Calculated properties

Task: estimate the rev-vdW-DF2//r2SCAN+rVV10 result for the reaction OH* + BuSH → SBu* + H2O (BuSH = butanethiol) on a-TiO<sub>2</sub> (4.1 OH/nm²) (simulation cell cross-section 1.46 nm²) (remark: r2SCAN+rVV10 missed its lab check on barriers; one patch of a glass that a learned potential made).
Answer: activation barrier (from the adsorbed state) 0.34 eV and transition-state energy (relative to the separated reactants) -0.64 eV

Q: What does r2SCAN give for an isolated [100] nanowire with a diameter of 1.21 nm, made of CoSi (P2<sub>1</sub>3, cubic) (modeled as a periodic Co<sub>24</sub>Si<sub>24</sub> cell of 48 atoms) (remark: this method missed its lab check on elements' work functions; magnetic here, unlike the bulk, perhaps spuriously)?
A: The work function is 4.65 eV.

Q: What does r2SCAN give for an O atom (bonded to 1 In and 3 Zn; 3.29 Å from the defect) at interstitial H (charge +1; as a hydroxyl; nearest metals Zn at 2.2 Å, Zn at 2.3 Å, In at 2.4 Å, Zn at 2.8 Å and In at 2.9 Å) in amorphous ternary oxide containing indium and zinc in a mole ratio of 1 to 1 (remark: such values missed their lab check; a learned potential made the glass)?
A: The quadrupole coupling C_Q of ¹⁷O is -2.22 MHz and the field-gradient asymmetry η is 0.14.

Task: estimate the transition-state theory on CCSD(T)//PBE0-D3(BJ) result for the gas-phase reaction TiCp(NMe2)3 + HF → TiF(NMe2)3 + CpH (remark: not checked against measurements; the barrier from the reactants' complex may be much higher).
Answer: log10 of the rate per molecule in s⁻¹ under 100 Pa of the co-reactant (200 °C) -4.0, log10 of the rate per molecule in s⁻¹ under 100 Pa of the co-reactant (300 °C) -2.9 and log10 of the rate per molecule in s⁻¹ under 100 Pa of the co-reactant (400 °C) -2.1

Q: What does PBE0-D3(BJ) give for gaseous InF3(OH2)?
A: The shortest In-F distance (centre to ligand) is 1.928 Å, the longest In-F distance (centre to ligand) is 1.945 Å, the In-O distance (centre to ligand) is 2.261 Å, the intrinsic atomic orbital charge on the central In is 1.66 e and the Bader charge on the central In is 2.09 e.

Q: What does r2SCAN + a Boltzmann size-effect model give for Pd<sub>2</sub>In<sub>3</sub> (P-3m1, trigonal) (single-crystalline, (10-11) top surface, I ∥ [-12-10], specularity parameter p = 0 at all surfaces) (remark: not checked against measurements; its bulk resistivity comes from a calculation that missed its lab check)?
A: The square-wire resistivity at 295 K (5 nm wide) is 32.6 μΩ cm, the square-wire resistivity at 295 K (10 nm wide) is 20.0 μΩ cm and the square-wire resistivity at 295 K (20 nm wide) is 13.6 μΩ cm.

Q: What does HISS give for H_i in a-InGaZnO<sub>4</sub> (quench rate 270 K/ps) (E<sub>F</sub> at the CBM, referenced to ½H<sub>2</sub>) (remark: a learned potential made the glass; not checked against measurements)?
A: The standard deviation over samples of the formation energy at the most stable site (charge +1) is 0.20 eV and the standard deviation over samples of the formation energy at the most stable site (charge -1, counting only the hydride at -1) is 0.25 eV.

Q: What does a collision-limit estimate on ωB97M(2)//PBE0-D3(BJ) with Lindemann falloff give for the gas-phase reaction Al(CH3CH(CH2)CH3)2(acac) → Al(CH3CH(CH2)CH3)2 + acac (acac: acetylacetonate) (remark: not checked against measurements)?
A: The log10 of an upper bound on the rate constant in s⁻¹ (300 °C, in 100 Pa of N2) is -30.7.

Q: What does optB86b-vdW give for a 3-layer stack of WS2 in AbA CaC AcA stacking (sites lettered from the bottom, anions in capitals) (remark: not checked against measurements)?
A: The valence band maximum relative to the vacuum above is -5.394 eV and the conduction band minimum relative to the vacuum above is -4.162 eV.

Q: What does HSE06 give for interstitial oxygen in amorphous indium gallium zinc oxide (In:Ga:Zn = 1:2:1) (site with a peroxo group for q = 0, binding Ga (1.87 Å) and Zn (2.22 Å) through one O, Zn (1.96 Å) and In (2.15 Å) through the other) (remark: a learned potential made the glass; not checked against measurements, and a related check on crystals missed; a single hole may be bound too weakly; one site in one model)?
A: The transition level below conduction band (0/-1) is 0.37 eV, the transition level below conduction band (-1/-2) is 1.67 eV, the transition level above valence band (0/-1) is 2.44 eV and the transition level above valence band (-1/-2) is 1.14 eV.

Task: estimate the r2SCAN result for Sn segregant at the Ta-terminated Cu(111)/WC-type TaN(0001) coincidence interface (one impurity atom per 0.66 nm², near-coincidence match of 4:3 surface cells, in-plane rotation 30°, misfit accommodated by straining TaN -0.6% and -0.6%) (remark: not checked against measurements; an idealized interface, with no sites tried inside the TaN; the host has moments that may be an artifact; the conductor would break within itself first).
Answer: free-surface segregation energy from a substitutional site in bulk Cu (negative if bound) (solute on the Cu fracture surface) -1.51 eV

Task: estimate the r2SCAN-D4//ωB97X-D3(BJ) result for the gas-phase dissociative ionization e⁻ + N2H2 → N2H⁺ + H + 2 e⁻ (parent molecule: diazene).
Answer: thermochemical threshold energy at 0 K 10.96 eV

Q: What does r2SCAN give for an In atom (bonded to 5 O; 3.71 Å from the defect) at an O vacancy holding one H (charge +1; as H on metal; the missing O was bonded to 3 In; nearest metals In at 2.0 Å, In at 2.1 Å, In at 2.2 Å, In at 3.7 Å and In at 3.7 Å) in amorphous ternary oxide containing indium and gallium in a mole ratio of 3 to 1 (remark: not checked against measurements; a learned potential made the glass; without the cell's charged background, about 0.2 eV higher per unit of positive charge; with the core hole its sign may differ)?
A: The initial-state In 1s binding-energy shift (relative to its element's mean in the defect-free film) is 0.10 eV and the initial-state In 1s binding-energy shift (relative to the same atom without the defect) is 0.06 eV.

Task: estimate the rev-vdW-DF2//r2SCAN+rVV10 result for the reaction O-H* + AlMe2(OiPr) → O-AlMe2* + iPrOH (AlMe2(OiPr) = isopropoxodimethylaluminium) on a-Al<sub>2</sub>O<sub>3</sub> (7.2 OH/nm²) (simulation cell cross-section 1.11 nm²) (remark: r2SCAN+rVV10 missed its lab check on barriers; an unconfirmed saddle; includes a surface proton's move; one patch of a glass that a learned potential made; the slab has a lower form).
Answer: activation barrier (from the adsorbed state) 0.15 eV

Q: What does r2SCAN+rVV10 give for a C atom (bonded to H, 2 C and Zr; one of 5 alike) of intact adsorbed ZrCp(NMe2)3 on hydroxylated monoclinic HfO2(-111), with 2.3 terminal OH and 2.3 bridging OH per nm² (coverage 0.76 per nm²)?
A: The bond length C-H is 1.08 Å, the shortest bond length C-C is 1.41 Å, the longest bond length C-C is 1.42 Å, the bond length C-Zr is 2.56 Å and the height above the adsorbate-free surface's top heavy atom is 3.9 Å.

Q: What does B2GP-PLYP-D3(BJ)//ωB97X-D3(BJ) give for the gas-phase electron-impact dissociative ionization ZrCl<sub>2</sub>Br + e⁻ → Br⁺ + ZrCl<sub>2</sub> + 2e⁻ (remark: not checked against measurements)?
A: The thermochemical threshold energy at 0 K is 16.33 eV.

Task: estimate the PBE0-D3(BJ)/SMD//B3LYP-D4 result for the aqueous cleavage of the Si-O bond of Si(OCH3)2(CH2OC(O)(CH2CH2CH3))-OCH3 by OH⁻ (with 3 extra explicit water molecules and 1 M etchant, via an associative route) (remark: this method missed its lab check; the change with temperature is unreliable).
Answer: log10 of the Eyring rate per bond in s⁻¹ (80 °C, 1 mol/L of etchant) 0.7

Q: What does HSE06 on r2SCAN+rVV10 geometries give for monoclinic (P21/c) HfO2 with Sc on 12.5% of the cation sites and F on 6.25% of the anion sites (stress-free, one quasi-random Hf28Sc4O60F4 cell) (remark: not checked against measurements)?
A: The highest filled level relative to the polar Pca21 phase's (aligned at the anions) is 0.01 eV and the lowest empty level relative to the polar Pca21 phase's (aligned at the anions) is -0.29 eV.

Q: What does transition-state theory on optB88-vdW//r2SCAN+rVV10 give for tetrakis(dimethylamido)hafnium adsorbed on a full inhibitor layer of trimethoxy(propyl)silane (bound by Si(nPr)(OMe)3 → SiC5H13O2* + CH2O* + ½ H2; 2.0 per nm²), less one molecule per cell, on clean (110) facet of Mo (simulation cell cross-section 1.54 nm²) (remark: not checked against measurements; with estimated vibrations)?
A: The log10 of the rate constant of molecular desorption in s⁻¹ (150 °C) is 11.3.

Q: What does ωB97M-V/SMD//B3LYP-D4 give for the Si–C bond-breaking reaction of Si(OH)<sub>3</sub>-CH<sub>2</sub>SiH<sub>3</sub> (a cluster modeling SiC or SiCO) with F⁻ in water (with 2 extra explicit water molecules and 1 M etchant, via an associative route) (remark: this method missed its lab check)?
A: The electronic energy of the reactant complex relative to the separated reactants is -67.2 kJ/mol, the electronic energy of the first transition state relative to the separated reactants (Si-F forms) is -26.4 kJ/mol, the electronic energy of the intermediate relative to the separated reactants (adduct) is -45.6 kJ/mol, the electronic energy of the second transition state relative to the separated reactants (Si-C breaks and H transfer) is 62.7 kJ/mol and the electronic energy of the product complex relative to the separated reactants is -118.2 kJ/mol.

Q: What does PBE0-D3(BJ)//ωB97X-D3(BJ) give for the reaction of HfI<sub>4</sub> with CH<sub>3</sub>OH to form Hf(CH<sub>3</sub>O)I<sub>3</sub> and HI in the gas phase (remark: the same calculation in ωB97M-V missed its lab check on activation energies)?
A: The activation enthalpy at 298 K (from separated reactants, singlet path) is 0.9 kJ/mol.

Q: What does HSE06 give for Fe replacing Sc (Fe<sub>Sc</sub>) in ScAl<sub>7</sub>N<sub>8</sub> (Cm, monoclinic) (alloy with an ordered atomic arrangement)?
A: The distance from the Fe atom to its nearest neighbour, N (charge +2) is 1.83 Å, the displacement of the Fe atom from the lattice site (charge +2) is 0.03 Å, the distance from the Fe atom to its nearest neighbour, N (charge +1) is 1.88 Å, the displacement of the Fe atom from the lattice site (charge +1) is 0.04 Å, the distance from the Fe atom to its nearest neighbour, N (charge 0) is 1.95 Å and the displacement of the Fe atom from the lattice site (charge 0) is 0.05 Å.

Task: estimate the CCSD(T)//ωB97X-D3(BJ) result for the gas-phase silylation SiCl4 + SiH4 → SiH3SiCl3 + HCl (remark: not checked against measurements).
Answer: reaction enthalpy at 298 K 86.0 kJ/mol

Task: estimate the rev-vdW-DF2//r2SCAN+rVV10 result for the reaction [C6H6N]* + Hf(NMe2)4 → NMe2* + [C6H6N]Hf(NMe2)3 (Hf(NMe2)4 = tetrakis(dimethylamido)hafnium) at a full inhibitor layer of aniline (bound by aniline + OH* → C6H6N* + H2O; 4.2 per nm²), less one molecule per cell, on Cu<sub>2</sub>O(100) with 5.6 bridging OH/nm² (model of native copper oxide) (simulation cell cross-section 1.43 nm²) (remark: not checked against measurements; the separated products may be too high).
Answer: reaction energy (from the separated reactants to the separated products) 1.19 eV

Task: estimate the rev-vdW-DF2 result for W(110) with adsorbed WF<sub>4</sub>.
Answer: zero-point energy change on adsorption 0.01 eV, net Bader charge on the adsorbate -1.05 e, work function change on adsorption (one adsorbate per 1.14 nm²) 0.10 eV and highest harmonic wavenumber of the adsorbate 632 cm-1

Task: estimate the r2SCAN result for an O atom (of a hydroxyl; neighbours Ga at 2.01 Å (which has 5 O), Zn at 2.14 Å (4 O), In at 2.33 Å (6 O); H at 0.985 Å; 0.98 Å from the defect) at interstitial H (charge +1; as a hydroxyl; nearest metals Ga at 2.5 Å, Zn at 2.7 Å, In at 2.8 Å, Ga at 3.4 Å and Ga at 3.4 Å) in amorphous In-Ga-Zn oxide (In:Ga:Zn = 1:3:2) (remark: not checked against measurements; a learned potential made the glass; without the cell's charged background, about 0.2 eV higher per unit of positive charge; with the core hole its sign may differ).
Answer: initial-state O 1s binding-energy shift (relative to its element's mean in the defect-free film) 1.42 eV and initial-state O 1s binding-energy shift (relative to the same atom without the defect) 1.41 eV

Task: estimate the r2SCAN+rVV10 result for adsorbed RuO<sub>4</sub> on 4H-SiC(0001):H with every surface Si site bearing one H (undissociated, 1.02 molecules/nm²) (remark: at best metastable, as a reacted form is lower in r2SCAN+rVV10).
Answer: net Bader charge on the adsorbate -0.05 e and vacuum level shift on adsorption 0.06 eV

Q: What does PBEsol + dilute-defect thermodynamics give for Al on Au's site paired with interstitial Au in AuAl (P21/m) (lowest such form found, cell with β = 92°) (remark: not checked against measurements)?
A: The effective (Arrhenius) formation energy at 300 °C (stoichiometric crystal) is 2.00 eV, the effective (Arrhenius) formation energy at 300 °C (0.2 at.% excess Al) is 1.51 eV and the effective (Arrhenius) formation energy at 300 °C (0.2 at.% excess Au) is 2.48 eV.

Q: What does HSE06 on r2SCAN geometries give for a Ga atom (bonded to 4 O; 1.91 Å from the defect) at an O vacancy (charge +2; the missing O was bonded to 3 Ga; nearest metals Ga at 1.9 Å, Ga at 2.0 Å, Ga at 2.1 Å, Ga at 2.7 Å and Ga at 2.9 Å) in Ga<sub>2</sub>O<sub>3</sub> in the amorphous phase (remark: such values missed their lab check; a learned potential made the glass; the sign means little, as η is near 1)?
A: The quadrupole coupling C_Q of ⁷¹Ga is -14.5 MHz.

Q: What does r2SCAN ΔSCF on r2SCAN+rVV10 geometries give for a surface O atom (bonded to 4 Y; 1.6 Å below the surface's top heavy atom; one of 12 alike) of clean bixbyite Y<sub>2</sub>O<sub>3</sub>(111) surface (remark: its lab check passed, but had no case like this)?
A: The core-level O 1s binding energy (from the vacuum level, calibrated to one measured line) is 533.54 eV, the core-level O 1s binding-energy shift (relative to the substrate's own line) is -0.27 eV, the initial-state part of the O 1s shift (relative to the substrate's own line) is -0.34 eV and the final-state (screening) part of the O 1s shift (relative to the substrate's own line) is 0.07 eV.

Q: What does r2SCAN+rVV10 give for rutile TiO2 with 2 La for Ti and 1 O vacancy in 8 formula units (lowest arrangement found, stress-free, space group P1, the ideal rutile cell's axes a ≤ b) (remark: not checked against measurements; the rutile cell is probably only metastable; the rutile cell is partly reconstructed)?
A: The lattice constant a is 5.003 Å, the lattice constant b is 5.064 Å, the lattice constant c is 3.116 Å, the volume per formula unit is 38.43 Å³ and the largest deviation of a cell angle from 90° is 11.9 degrees.

Task: estimate the r2SCAN with HSE06 band edges result for Cu replacing Pb (Cu<sub>Pb</sub>) in Pb<sub>2</sub>ZrTiO<sub>6</sub> (R3m, rhombohedral) (at the 3a Wyckoff position with 9 O nearest neighbours, average distance 2.77 Å) (remark: a charge may not be stable; this method missed its lab check on levels).
Answer: zero phonon line (hole capture at charge -1) 2.16 eV, relaxation energy (hole capture at charge -1) 1.32 eV, mean phonon energy (hole capture at charge -1) 39 meV, lower bound on the Huang Rhys factor (hole capture at charge -1) 34.1, classical barrier to nonradiative capture (hole capture at charge -1) 0.13 eV and emission width at 300 K (hole capture at charge -1) 0.67 eV